formula & system & theory & remark & result \\
\hline
gas-phase reaction Hf(tBu)4 → HfH(tBu)3 + Me2C=CH2 & - & ωB97M(2)//PBE0-D3(BJ) & not checked against measurements & Δ‡H at 298 K (one step) 151.5 kJ mol⁻¹ \\
the gas-phase oxidative addition Rh(Me-amd)(CO)2 + SiH4 → RhH(Me-amd)(SiH3)(CO)2 & Me-amd: N,N'-dimethylacetamidinate & r2SCAN-D4//ωB97X-D3(BJ) & the same calculation in ωB97M-V missed its lab check on activation energies & enthalpy of activation at 298 K (singlet pathway, from separated reactants) 37.4 kJ mol⁻¹ \\
gas-phase reaction SiH3(iPr) → SiH4 + propene & - & CCSD(T)//PBE0-D3(BJ) & not checked against measurements & Δ‡H at 298 K (one step) 334.8 kJ mol⁻¹ \\
gas-phase ligand exchange between SiHCl$_{3}$ and Al(CH$_{3}$)$_{3}$ to form SiHCl$_{2}$CH$_{3}$ and Al(CH$_{3}$)$_{2}$Cl & - & ωB97M-V//ωB97X-D3(BJ) & not checked against measurements & enthalpy of activation at 298 K (singlet pathway, from separated reactants) 58.9 kJ mol⁻¹ \\
gas-phase oxidative addition NbCp(CO)3 + Si2H6 → Nb(SiH3)2Cp(CO)3 & - & PBE0-D3(BJ)//ωB97X-D3(BJ) & the same calculation in ωB97M-V missed its lab check on activation energies & enthalpy of activation at 298 K (singlet pathway, from separated reactants) -33.9 kJ mol⁻¹ \\
gas-phase ligand exchange between SiCl$_{4}$ and Si$_{2}$H$_{6}$ to form SiHCl$_{3}$ and SiH$_{3}$SiH$_{2}$Cl & - & ωB97M-V//ωB97X-D3(BJ) & not checked against measurements & enthalpy of activation at 298 K (singlet pathway, from separated reactants) 180.6 kJ mol⁻¹ \\
gas-phase reaction Ir(MeCp)(cod) + NH3 → Ir(NH2)(cod) + MeCpH & cod: 1,5-cyclooctadiene & ωB97M(2)//ωB97M-V & not checked against measurements; the saddle lies below the separated products; the barrier from the reactants' complex may be much higher & ΔH‡ (298 K), one step, relative to separated reactants 148.5 kJ mol⁻¹ \\
gas-phase reaction Al(N(CH3)2)2(dmap) → Al(CH3N(CH3)CH2CH(CH2)O)(N(CH3)2) + HN(CH3)2 & dmap: 1-dimethylamino-2-propoxide & PBE0-D3(BJ) & the same calculation in ωB97M-V missed its lab check on main-group barriers & one-step enthalpy of activation, 298 K 205.4 kJ mol⁻¹; single-step activation entropy at 298 K and 1 bar -20 J/(mol K) \\
gas-phase reaction Al(CH3CH(CH2)CH3)2(N(CH3)2) → Al(CH3CH(CH2)CH2)(CH3CH(CH2)CH3) + HN(CH3)2 & - & PBE0-D3(BJ) & the same calculation in ωB97M-V missed its lab check on main-group barriers; the saddle lies below the separated products & one-step enthalpy of activation, 298 K 149.8 kJ mol⁻¹; single-step activation entropy at 298 K and 1 bar -18 J/(mol K) \\
gas-phase reaction ZnH2 + HF → ZnHF + H2 & - & PBE0-D3(BJ) & not checked against measurements; the barrier from the reactants' complex may be much higher & ΔH‡ (298 K), one step, relative to separated reactants 25.1 kJ mol⁻¹; ΔS$_{act}$ at 298 K, 1 bar (one step, reactants at infinite separation) -110 J/(mol K) \\
gas-phase reaction SiEtF3 → SiHF3 + C2H4 & - & CCSD(T)//PBE0-D3(BJ) & not checked against measurements & Δ‡H at 298 K (one step) 366.2 kJ mol⁻¹ \\
gas-phase reaction SbBr3 + NH3 → SbBr2(NH2) + HBr & - & ωB97M-V & not checked against measurements; the saddle lies below the separated products; the barrier from the reactants' complex may be much higher & ΔH‡ (298 K), one step, relative to separated reactants 54.6 kJ mol⁻¹; G$_{TS}$ − ΣG(separated reactants) at 298 K and 1 bar, one step 96 kJ mol⁻¹; G$_{TS}$ − ΣG(separated reactants) at 500 K and 1 bar, one step 125 kJ mol⁻¹; G$_{TS}$ − ΣG(separated reactants) at 700 K and 1 bar, one step 153 kJ mol⁻¹; ΔS$_{act}$ at 298 K, 1 bar (one step, reactants at infinite separation) -138 J/(mol K) \\